RPBE on r2SCAN geometries gives an added Rh atom in a-Ta50C25N25 (initially placed in the largest voids and relaxed, averaged over sites) (remark: not checked against measurements; a learned potential made the glass; the glass settled further at some sites) a formation energy in the Rh-rich limit (bulk Rh reference) of 0.08 eV.

LAK on r2SCAN geometries gives an In atom (neighbours O at 2.08, 2.12, 2.16, 2.17 and 2.22 Å; nearest metal In at 3.13 Å; 6.92 Å from the defect) at an O vacancy (charge +1; the missing O was bonded to 2 In and 2 Zn; nearest metals Zn at 2.1 Å, Zn at 2.2 Å, In at 2.3 Å, In at 2.6 Å and Zn at 3.3 Å) in amorphous oxide of In and Zn in the atomic ratio 1:2 (remark: not checked against measurements; a learned potential made the glass; it may ionize in a larger cell; the isotropic part lacks core polarization; this form is never the stable one in HSE06) a ¹¹⁵In isotropic hyperfine coupling constant of 155 MHz, a smallest-magnitude principal value of the ¹¹⁵In hyperfine tensor of 149 MHz, a principal value of A(¹¹⁵In) with the second-largest magnitude of 150 MHz and a largest-magnitude principal value of the ¹¹⁵In hyperfine tensor of 164 MHz.

r2SCAN+rVV10 predicts that wurtzite AlN alloyed with Ti at 2.08% of the metal sites and C at 2.08% of the non-metal sites (fully relaxed, single Al47TiCN47 SQS) has an ε11^S (static, ⊥ c) of 7.92 and a clamped static relative permittivity along the c axis of 9.59.

HSE06 ΔSCF gives an O atom (bonded to 2 Si at 1.61 to 1.62 Å with an angle of 125°; 1.3 Å into the amorphous SiO2 from the interface) in a stack of amorphous SiO2 capped with amorphous Al2O3 (remark: atoms' shifts narrowly missed their lab check; one small model of the interface; includes this model's interface dipole) an EB − ⟨EB⟩ for O 1s (average taken inside the amorphous Al2O3) of 0.61 eV.

optB88-vdW//rev-vdW-DF2 predicts that CH3NCH2* dissociation to CH3NCH* + H* at the (111) surface of copper (remark: not checked against measurements) has a ΔrE for separately adsorbed species of 0.46 eV.

ωB97M-V/C-PCM//B3LYP-D4 predicts that the aqueous GeH2(OH)-SiH3 + OH⁻ reaction (Ge–Si cleavage, SiGe cluster model) (1 M etchant, 3 more waters treated explicitly, associative channel) (remark: this method missed its lab check; the change with temperature is unreliable; ωB97M-V's barriers for Ge and SiGe are far above those from measured etch rates) has a log10 of the pseudo-first-order Eyring rate constant per bond in s⁻¹ at 80 °C and 1 mol/L etchant of -0.2.

rev-vdW-DF2 predicts that the reaction Zn(C2H5)(acac)* → Zn(acac)* + C2H5* on Ir(111) (acac: acetylacetonate) (remark: this method puts whole depositions too far uphill) has a ΔrE for separately adsorbed species of -0.28 eV.

ωB97M-V/SMD//B3LYP-D4 with 12 explicit outer waters plus a DLPNO-CCSD(T) correction found without them gives [CoCl(H2O)5]²⁺ + Cl⁻ = [CoCl2(H2O)4]⁺ + H2O in aqueous solution (remark: the same calculation in ωB97M-V/SMD missed its lab check; the method's mean absolute error on like measurements is 2.3 log units; a large T1 diagnostic) a log10 of the association constant at 25 °C of 0.1.

PBEsol predicts that Li and Ga co-doped wurtzite ZnO (25% and 25% of cation sites, respectively) (fully relaxed, single Zn24Li12Ga12O48 SQS) (remark: not checked against measurements) has an ε11^S (static, ⊥ c) of 9.61 and a clamped static relative permittivity along the c axis of 10.26.

PBEsol predicts that monoclinic P21/c Hf0.5Zr0.5O2 with 18.8% cation-site Al doping and 4.69% of O sites vacant for charge compensation (fully relaxed, single Hf13Zr13Al6O61 SQS) has a mean strain-clamped static permittivity, electronic plus ionic of 19.6, a smallest eigenvalue of the static εr tensor at zero strain change of 16.8, an intermediate principal low-frequency dielectric constant at constant strain, ionic plus electronic of 20.3 and a largest principal static relative permittivity ε^S of 21.8.

transition-state theory on optB88-vdW//r2SCAN+rVV10 predicts that the reaction HfCp(OMe)3 → C8H13HfO3* + H* (by C-H scission; HfCp(OMe)3 = (cyclopentadienyl)trimethoxohafnium) at a full inhibitor layer of acetic acid (bound by AcOH → C2H3O2* + ½ H2; 7.4 per nm²) on clean tungsten (110) surface (1.48 nm² supercell, gas pressure 10 Pa) (remark: not checked against measurements; assumes that the H is carried off; the inhibitors move aside, over an unknown barrier; with estimated vibrations) has a log10 of the net rate per site in s⁻¹ at 150 °C, for this reaction in the absence of competing ones of -32.2, a log10 of the net rate per site in s⁻¹ at 250 °C, for this reaction in the absence of competing ones of -27.5 and a log10 of the net rate per site in s⁻¹ at 350 °C, for this reaction in the absence of competing ones of -24.3.

r2SCAN predicts that the C self-interstitial (C_i) in 4H-carborundum (4H polytype, charge -2, C1 symmetry, local vibrational mode: the highest of 2, an asymmetric C-C-Si stretch) has a harmonic wavenumber ν̃ of 1348 cm⁻¹, an ω_harm (¹²C → ¹³C at the defect's C) of 1314 cm⁻¹ and a wavenumber ν̃ in the harmonic approximation (C-13 replacing one C-12 atom 1.47 Å away from the defect's C) of 1334 cm⁻¹.